Calculated properties

Crystal	Case	Theory	Remark	E_f(Cu_Sc) with respect to solid Cu and Sc [eV]
Cu_Sc in ScSi(010) (Sc-terminated, top-plane site)	axes c < a < b	RPBE on rescaled rev-vdW-DF2 geometries	the same calculation in rev-vdW-DF2 missed its lab check on pure metals	1.67